Formula	System	Theory	Remark	Result
short-circuited W(110)/Pca2_1-HfO<sub>2</sub>(001)/W(110) heterostructure	8 cation planes thick, bcc W strained to fit the film, abrupt single-domain model, polarization counted from cubic fluorite, with 1/2 O added for each outermost cation at its top interface, at the bottom electrode	PBEsol on r²SCAN+rVV10 geometries	the same calculation in r2SCAN+rVV10 missed its lab check; includes any change in the interface's bonding	change in electron Schottky barrier height on polarization reversal (P away from minus toward the electrode) -0.46 eV
a single Co adatom on Mo(110) with Pd in a quarter of its top layer	-	transition-state theory on PBEsol with r²SCAN+rVV10's prefactor	not checked against measurements; functionals disagree on its spin; the added element's arrangement is assumed; the prefactor is assumed, and may be tenfold off	atomic exchange rate per path, adatom with surface atom, at 25 °C 0.23 s⁻¹; atomic exchange rate per path, adatom with surface atom, at 100 °C 100 s⁻¹; atomic exchange rate per path, adatom with surface atom, at 250 °C 100000 s⁻¹; atomic exchange rate per path, adatom with surface atom, at 400 °C 4.7e+06 s⁻¹
clean hexagonal La<sub>2</sub>O<sub>3</sub>(0001)	surface O atom (bonded to H and 3 La; donating an H bond to Br; 0.4 Å above the adsorbate-free surface's top heavy atom) beside reacted HBr (split into Br (on La) and H (on O)), at a coverage of 0.83/nm²	HSE06 ΔSCF on r²SCAN+rVV10 geometries	its lab check passed, but had no case like this; other products may be lower; a little less sure, as it converged slowly	O 1s core ionization energy (relative to the vacuum level of the surface with no adsorbate, calibrated using one experimental peak) 535.67 eV
gaseous La(NH2)	name: amidolanthanum	G0W0@ωB97X-D3(BJ)//ωB97X-D3(BJ)	not checked against measurements	BE of occupied level 1 (levels counted from the highest, degeneracies grouped) 5.4 eV; BE of occupied level 2 (levels counted from the highest, degeneracies grouped) 9.5 eV; BE of occupied level 3 (levels counted from the highest, degeneracies grouped) 12.0 eV; BE of occupied level 4 (levels counted from the highest, degeneracies grouped) 15.8 eV; BE of occupied level 5 (levels counted from the highest, degeneracies grouped) 24.4 eV; BE of occupied level 6 (levels counted from the highest, degeneracies grouped) 26.4 eV